Calculated properties

* K2Au2UTe4 in C2/m: r2SCAN+rVV10 electron density of states mass 7.0 m_e, effective density of conduction states at 300 K 4.7e+20 per cm³, distance to the next conduction band of its spin 0.18 eV, hole mass 0.64 m_e, hole density of states mass 1.5 m_e, effective density of valence states at 300 K 4.5e+19 per cm³
* Cu3O5B in P2_1/c: DFT (r2SCAN) elastic constant (C44) 86.9 GPa, elastic constant (C55) 38.3 GPa, elastic constant (C66) 25.9 GPa, elastic constant (C15) 11.5 GPa, elastic constant (C25) 6.7 GPa, elastic constant (C35) 58.1 GPa
* C15H19NO2S in P-1: r2SCAN+rVV10 distance to the next valence band 0.04 eV
* OsLi6RbO6 in R-3m: DFT (r2SCAN) largest spin moment within a sphere 1.47 μB
* Ca7Si3N2 in P2/m: DFT (r2SCAN) computed band gap 0.0 eV
* Fe3Co4Al in P4/mmm: DFT (r2SCAN) unscreened plasma energy of free electrons 5.71 eV, least unscreened plasma energy over polarisations 5.62 eV, lowest plasmon 17.09 eV, sunlight absorbed by an opaque piece 40 %, daylight through a 10 nm film 19 %, width of hyperbolic range 0.00 eV
* Zn5Pd6Y in Cmmm: DFT (r2SCAN) width of hyperbolic range 0.00 eV, mean interband ε2 from 800 to 2500 nm 35
* AlPtZr in P-62c: DFT (r2SCAN) bulk modulus 166 GPa
* ULa2Sr3As6 in C2/m: r2SCAN+rVV10 volume 29 Å³ per atom
* CuNi2Y2 in C2/c: DFT (r2SCAN) bulk modulus 94 GPa
* VAg6F12 in R-3: hybrid DFT (HSE06) (remark: HSE06 closes the semilocal gap, though in our runs on magnetic salts it nearly always widened so narrow a gap, so its electrons may have settled in another state) sizes of the largest moments within atomic spheres (V) 0.73 μB, sizes of the largest moments within atomic spheres (Ag) 0.24 μB, sizes of the largest moments within atomic spheres (F) 0.10 μB
* V3Ba2F12 in P-1: r2SCAN+U elastic constant (C44) 34.0 GPa, elastic constant (C55) 35.7 GPa, elastic constant (C66) 28.5 GPa, elastic constant (C14) -7.1 GPa, elastic constant (C15) -5.9 GPa, elastic constant (C16) 6.0 GPa